Calculated properties

formula & system & theory & remark & reaction barrier with respect to the adsorbed initial state [eV] & energy of the activated complex with the isolated reactants taken as zero [eV] & E$_{a}$,rev (from adsorbed products) [eV] \\
\hline
hydroxylated α-cristobalite SiO$_{2}$(101) (single silanols, 4.9 OH/nm²) & reaction O-Al(OMe)2* + H2O → O-Al(OH)(OMe)* + MeOH (co-reactant's ligand exchange; following O-H* + Al(OMe)3 → O-Al(OMe)2* + MeOH; the grafted Al is bonded to one O and one OH of the surface), 1.63 nm² surface cell & HSE06-D3(BJ)//r2SCAN+rVV10 with a CCSD(T) cluster correction & r2SCAN+rVV10 missed its lab check on barriers & 0.44 & -0.46 & 0.23 \\